First-principles data

## intermetallic Pd2Au3Ag [C2/m], (001) plane strained biaxially by -0.5%
GGA-PBEsol results
mean atomic volume: 16.0 Å^3/atom

## Mg2ZnO3 [P-3m1], -3% uniaxial strain along [0001], other dimensions held
GW (G₀W₀@PBE) results
theoretical lowest direct band-gap energy E_dir: 5.477 eV

## NiAs-type PtBi [P63/mmc]
GGA-PBE results
density of states N(E) averaged over approximately E_F ± 0.2 eV: 0.480 states/eV per atom
average Fermi velocity: 8.727 10⁵ m/s

## intermetallic Ni3Cu3In2 [R-3m]
revPBE results
density of states N(E) averaged over approximately E_F ± 0.2 eV: 0.539 states/eV per atom